| compound | space group | functional | result | experimental value |
|---|---|---|---|---|
| CuRbS$_4$U | P-1 | r²SCAN | electron effective mass for density of states calculations 7.3 mₑ; N$_C$ (300 K) 5e+20 cm⁻³; energy offset of the next same-spin conduction band 0.03 eV; energy separation to the opposite-spin conduction band minimum 0.01 eV; effective mass of holes 8.3 mₑ; valence-band density-of-states effective mass 7.9 mₑ | - |
| Ag2Zn2F7 | P-1 | r²SCAN | electron effective mass for density of states calculations 6.6 mₑ; N$_C$ (300 K) 4.3e+20 cm⁻³; energy offset of the next same-spin conduction band 2.65 eV; energy separation to the opposite-spin conduction band minimum 2.24 eV; effective mass of holes 4.5 mₑ; valence-band density-of-states effective mass 4.5 mₑ | - |
| ClHILa | P6$_3$mc | r²SCAN+rVV10 | electron effective mass for density of states calculations 4.1 mₑ; N$_C$ (300 K) 2.1e+20 cm⁻³; ΔE to next CB 0.00 eV; effective mass of holes 1.9 mₑ; valence-band density-of-states effective mass 5.4 mₑ; hole effective density of states (Nv) at 300 K 3.2e+20 cm⁻³ | - |
| BaCoH$_6$K | F-43m | r²SCAN | electron effective mass for density of states calculations 2.5 mₑ; N$_C$ (300 K) 9.8e+19 cm⁻³; ΔE to next CB 1.90 eV; effective mass of holes 50 mₑ; valence-band density-of-states effective mass 47 mₑ; hole effective density of states (Nv) at 300 K 8.2e+21 cm⁻³ | - |
| O$_{19}$Ta$_7$Y | P-6c2 | r²SCAN | electron effective mass for density of states calculations 8.4 mₑ; N$_C$ (300 K) 6.1e+20 cm⁻³; ΔE to next CB 0.00 eV; effective mass of holes 8.6 mₑ; valence-band density-of-states effective mass 11 mₑ; hole effective density of states (Nv) at 300 K 9.3e+20 cm⁻³ | - |
| Tb3NS3 | Pnma | r²SCAN | electron effective mass for density of states calculations 0.63 mₑ; N$_C$ (300 K) 1.3e+19 cm⁻³; ΔE to next CB 0.29 eV; effective mass of holes 1.4 mₑ; valence-band density-of-states effective mass 1.7 mₑ; hole effective density of states (Nv) at 300 K 5.7e+19 cm⁻³ | - |
| C$_{16}$H$_{26}$Cl$_2$N$_2$O$_{16}$ | P-1 | r²SCAN+rVV10 | electron effective mass for density of states calculations 8.1 mₑ; N$_C$ (300 K) 5.8e+20 cm⁻³; ΔE to next CB 0.32 eV; effective mass of holes 6.2 mₑ; valence-band density-of-states effective mass 8.9 mₑ; hole effective density of states (Nv) at 300 K 6.6e+20 cm⁻³ | - |
| type-I clathrate Si | Pm-3n | r²SCAN | electron effective mass for density of states calculations 2.6 mₑ; N$_C$ (300 K) 1e+20 cm⁻³; ΔE to next CB 0.00 eV; effective mass of holes 0.79 mₑ; valence-band density-of-states effective mass 2.1 mₑ; hole effective density of states (Nv) at 300 K 7.7e+19 cm⁻³ | Si (Fd-3m): hole mass 0.5 m_e (density-of-states) |
| Cs$_2$O$_7$Tl$_4$ | P-31m | r²SCAN | electron effective mass for density of states calculations 0.17 mₑ; N$_C$ (300 K) 1.8e+18 cm⁻³; ΔE to next CB 3.01 eV; effective mass of holes 2.8 mₑ; valence-band density-of-states effective mass 7.7 mₑ; hole effective density of states (Nv) at 300 K 5.4e+20 cm⁻³ | - |
| BaScHS2 | P4/mmm | r²SCAN | electron effective mass for density of states calculations 1.1 mₑ; N$_C$ (300 K) 3.1e+19 cm⁻³; ΔE to next CB 0.91 eV; effective mass of holes 0.58 mₑ; valence-band density-of-states effective mass 0.79 mₑ; hole effective density of states (Nv) at 300 K 1.8e+19 cm⁻³ | - |
| C$_{10}$H$_{18}$N$_4$O$_2$ | P2$_1$2$_1$2 | r²SCAN+rVV10 | electron effective mass for density of states calculations 10 mₑ; N$_C$ (300 K) 8.5e+20 cm⁻³; ΔE to next CB 0.00 eV; effective mass of holes 2.7 mₑ; valence-band density-of-states effective mass 2.9 mₑ; hole effective density of states (Nv) at 300 K 1.2e+20 cm⁻³ | - |
| Cs3NaTc2O8 | C2/m | r²SCAN | electron effective mass for density of states calculations 13 mₑ; N$_C$ (300 K) 1.2e+21 cm⁻³; energy offset of the next same-spin conduction band 0.37 eV; effective mass of holes 16 mₑ; valence-band density-of-states effective mass 13 mₑ; hole effective density of states (Nv) at 300 K 1.2e+21 cm⁻³ | - |
| Cd(C$_2$H$_6$OS)$_2$(SCN)$_2$ | P-1 | r²SCAN+rVV10 | electron effective mass for density of states calculations 5.5 mₑ; N$_C$ (300 K) 3.2e+20 cm⁻³; ΔE to next CB 0.17 eV; effective mass of holes 4.4 mₑ; valence-band density-of-states effective mass 5.9 mₑ; hole effective density of states (Nv) at 300 K 3.6e+20 cm⁻³ | - |
| CaMnO$_3$ | Cmcm | r²SCAN+U | electron effective mass for density of states calculations 5.7 mₑ; N$_C$ (300 K) 3.4e+20 cm⁻³; energy offset of the next same-spin conduction band 0.11 eV; energy separation to the opposite-spin conduction band minimum 0.58 eV; effective mass of holes 2.8 mₑ; valence-band density-of-states effective mass 3.3 mₑ | - |
| RbCoO2 | I-42d | r²SCAN+U | electron effective mass for density of states calculations 2.2 mₑ; N$_C$ (300 K) 8e+19 cm⁻³; energy offset of the next same-spin conduction band 0.73 eV; effective mass of holes 7.1 mₑ; valence-band density-of-states effective mass 5.9 mₑ; hole effective density of states (Nv) at 300 K 3.6e+20 cm⁻³ | - |
| C$_{14}$H$_8$ClCrHgNO$_3$ | P2$_1$ | r²SCAN+rVV10 | electron effective mass for density of states calculations 5.5 mₑ; N$_C$ (300 K) 3.3e+20 cm⁻³; ΔE to next CB 0.00 eV; valence-band density-of-states effective mass 22 mₑ; hole effective density of states (Nv) at 300 K 2.5e+21 cm⁻³; ΔE(VB1–VB2) 0.00 eV | - |